DFT results

According to PET-OMat-S (machine-learned potential), BaAg2Bi2 (space group #11) has a bulk modulus B0 of 42 GPa. At the PET-OMat-S (machine-learned potential) level, Ca4FeMn2C5 (space group #12) shows a bulk modulus B0 of 68 GPa. At the PBEsol level, CoPt5Ni6 (space group #71) shows a bulk modulus B0 of 248 GPa. According to EAM (force field), Ti2NiAl3 (space group #194) (remark: doubtful: it relaxed to a cell whose proportions differ from the given one's by over 8%) has a bulk modulus B0 of 89 GPa. According to MACE-MPA-0 (machine-learned potential), Sr2RuCuO6 (space group #87) has a bulk modulus B0 of 118 GPa. At the PBEsol level, V4Pt5Au (space group #123) shows a bulk modulus B0 of 253 GPa. At the PBEsol level, Sr2YAgSe4 (space group #10) shows a bulk modulus B0 of 56 GPa. According to r2SCAN, SrPd2P4 (space group #139) has a bulk modulus B0 of 100 GPa. According to WC, AgZnPS2O2 (space group #5) has a bulk modulus B0 of 47 GPa. According to PBEsol, La3Au3AsP2H3 (space group #146) has a bulk modulus B0 of 93 GPa. At the PBEsol level, VW5Mo6 (space group #71) shows a bulk modulus B0 of 293 GPa. According to PET-OMAD-S (machine-learned potential), Ti4Zn2Al3Ga3 (space group #8) has a bulk modulus B0 of 108 GPa. At the MACE-MPA-0 (machine-learned potential) level, NiAu2 (space group I4/mmm) shows a bulk modulus B0 of 142 GPa. At the MACE-MPA-0 (machine-learned potential) level, Mn8Co (space group I4/mmm) (remark: not the ground state) shows a bulk modulus B0 of 127 GPa. According to HSE06, Na2LiRh3S6 (space group R-3) has a bulk modulus B0 of 76 GPa. At the SevenNet-0+D3(BJ) (machine-learned potential) level, In6PSb5 (space group #5) shows a bulk modulus B0 of 43 GPa. At the r2SCAN level, Y4BiTe3 (space group Cmmm) shows a bulk modulus B0 of 64 GPa. According to PBEsol, IrNi5 (space group Cm) has a bulk modulus B0 of 248 GPa. At the PET-OMAD-S (machine-learned potential) level, Y6Cu6Te2Se (space group #189) shows a bulk modulus B0 of 72 GPa. At the PBEsol level, KInCl3 (space group #146) shows a bulk modulus B0 of 19 GPa. According to PET-OMAD-S (machine-learned potential), TaNb2As (space group #82) has a bulk modulus B0 of 182 GPa. At the PET-MAD-S 1.6 (machine-learned potential) level, LaRhGa (space group P-62m) shows a bulk modulus B0 of 63 GPa. At the Stillinger-Weber (force field) level, Zn3HgSe2Te2 (space group #8) shows a bulk modulus B0 of 62 GPa. According to PBEsol, Np2SO (space group P4/mmm) has a bulk modulus B0 of 134 GPa. At the SevenNet-l3i5+D3(BJ) (machine-learned potential) level, HfZrSnS6 (space group #146) shows a bulk modulus B0 of 42 GPa. At the MACE-MPA-0 (machine-learned potential) level, Nb2IrPdSi2 (space group #26) shows a bulk modulus B0 of 226 GPa. At the PET-OMAD-S (machine-learned potential) level, In5AlAs2P2Sb2 (space group #6) shows a bulk modulus B0 of 53 GPa. At the PET-MAD-S 1.6 (machine-learned potential) level, TaNb3As2P2 (space group #8) shows a bulk modulus B0 of 164 GPa. According to PBEsol, In4PAsBiSb (space group #6) has a bulk modulus B0 of 48 GPa. According to PET-OMAD-S (machine-learned potential), Y2HfGa2 (space group #127) has a bulk modulus B0 of 72 GPa. At the PBEsol level, Ti2Ru3Ga (space group #123) shows a bulk modulus B0 of 233 GPa. According to PBEsol, Cs4Cl3Br (space group #139) has a bulk modulus B0 of 14 GPa.